Within r2SCAN meta-GGA, Rb2MoWBr12 (space group R-3m) (remark: doubtful: the cells may be in different spin or electronic states, so their differences needn't come from the stated change) is found to have an energy of mixing from RbWBr6 and RbMoBr6 in the R-3m structure of -20.10 meV/atom.